Computed values

Formula & System & Theory & Remark & ΔE for detaching one adatom to infinite separation on the surface [eV] \\
\hline
a 4-atom Sn cluster on bare β-Si3N4(0001) & lowest form found, unreacted with the surface & r2SCAN+rVV10 & this method missed its lab check; the program warned about an electronic state; the surface is metastable, as it has a lower form & 0.35 \\
Rh_4 cluster on the clean m-WO$_3$(001) surface & lowest-energy structure found, unreacted with the surface & rev-vdW-DF2 & the same calculation in r2SCAN+rVV10 missed its lab check; an atom lies within the surface & 1.31 \\
Zn_4 cluster on the clean InP(110) surface & lowest-energy structure found, unreacted with the surface & r2SCAN+rVV10 & this method missed its lab check; may include a change of the surface itself; the intact adatom is only metastable; the flat form isn't level & -0.20 \\
a 6-atom Cu cluster on bare Ge(100), with buckled dimers (p(2×2)) & lowest form found, unreacted with the surface & rev-vdW-DF2 & the same calculation in r2SCAN+rVV10 missed its lab check; an atom lies within the surface; may include a change of the surface itself; includes the cost of raising sunken adatoms to the surface; includes a change of depth between the clusters; rests on an intact structure that is metastable against reacting with the surface & 0.05 \\
W_6 cluster on the clean α-MoO$_3$(010) surface & lowest-energy structure found, unreacted with the surface & r2SCAN+rVV10 & this method missed its lab check; an atom lies within the surface; may include a change of the surface itself; rests on an intact structure that is metastable against reacting with the surface & -1.39 \\
a 5-atom Mg cluster on hydroxylated α-Al2O3(0001), with 15.3 bridging OH per nm² & lowest form found, unreacted with the surface & r2SCAN+rVV10 & this method missed its lab check; may include a change of the surface itself & 0.49 \\